We ran r2SCAN on Li3Mg2RuO6 (space group C2/m) and found that its m_h* at 14° from [10−1] is 1.8 m_0, its m_h* at 15° from [101] is 4.6 m_0 and its hole effective mass along [010] is 6.3 m_0. When Sr2SmSbO6 (space group P21/c) is calculated with r2SCAN, the hole effective mass along [010] is 5.8 m_0, the m_h* (6° from a) is 7.0 m_0 and the effective mass of holes at 6° to the ab-plane normal is 7.8 m_0. When Fe2Ti3Nb(PO4)6 (space group #1) is calculated with r2SCAN+U, the m_h* at 2° from [111] is 30 m_0. We ran r2SCAN+rVV10 on C12H12Br4CuN2 (space group P-1) and found that its m_h* (3° from a) is 17 m_0 and its hole effective mass m_h* at 10° from [001] is 24 m_0. When Cs3RbK4Br8 (space group #166) is calculated with r2SCAN+rVV10, the m* of holes parallel to the (001) plane is 3.9 m_0 and the c-axis hole effective mass is 3.7 m_0. When Tl2CaGeCl6 (space group R-3) is calculated with r2SCAN+rVV10, the m* of holes parallel to the (001) plane is 1.7 m_0 and the c-axis hole effective mass is 1.5 m_0. We ran r2SCAN+rVV10 on Tl3PmDy2S6 (space group C2/m) and found that its effective hole mass along the ab-plane normal is 0.21 m_0, its a-axis hole effective mass is 0.57 m_0 and its hole effective mass along [010] is 0.57 m_0. When Ca7SiN6 (space group #60) is calculated with r2SCAN, the c-axis hole effective mass is 2.7 m_0, the a-axis hole effective mass is 2.7 m_0 and the hole effective mass along [010] is 6.7 m_0. When Er2(C2O4)(HPO3)2·4H2O (space group #2) is calculated with r2SCAN, the hole effective mass m_h* at 12° from [001] is 5.1 m_0, the m_h* at 25° from [1−1−1] is 27 m_0 and the m_h* at 24° from [110] is 50 m_0. We ran r2SCAN+U on ZrVO4 (space group #88) and found that its m* of holes parallel to the (001) plane is 5.0 m_0 and its c-axis hole effective mass is 1.2 m_0. We ran r2SCAN on KAg2PtF8 (space group P-1) and found that its effective mass of holes at 17° to the ab-plane normal is 4.5 m_0, its hole effective mass m_h* at 19° from the b* axis is 9.3 m_0 and its m_h* (12° from a) is 32 m_0. We ran r2SCAN on Na2USiO6 (space group #84) and found that its m* of holes parallel to the (001) plane is 4.5 m_0 and its c-axis hole effective mass is 1.7 m_0.